First-principles data

Within linear response in PBEsol, RhBe (Pm-3m) is found to have an EPC constant λ of 0.36.
KRu2As2 (No. 139) was studied in linear response in PBEsol, where its EPC constant λ equals 0.26.
Within linear response in PBEsol, Zr6ReBi2 (P-62m) is found to have an EPC constant λ of 1.70.
ε-TiH2 (I4/mmm) was studied in linear response in PBEsol, where its EPC constant λ equals 0.24.
CaCuH3 (Pm-3m) was studied in linear response in r2SCAN, where its EPC constant λ equals 0.24.
ZrOsP (P-62m) was studied in linear response in PBEsol, where its EPC constant λ equals 1.85.
Lu2NiPd (No. 225) was studied in linear response in PBEsol, where its EPC constant λ equals 0.28.
Pt4Ag4Cd (No. 139) was studied in linear response in PBEsol, where its EPC constant λ equals 0.14.
Within linear response in PBEsol, Ba4Hg2P (No. 123) is found to have an EPC constant λ of 0.60.
Y3Al2Si4 (P-6m2) was studied in linear response in r2SCAN, where its EPC constant λ equals 0.64.
CrB-type HfAl (Cmcm) was studied in linear response in PBEsol, where its EPC constant λ equals 0.45.
YRh6Si3B (No. 187) was studied in linear response in PBEsol, where its EPC constant λ equals 0.28.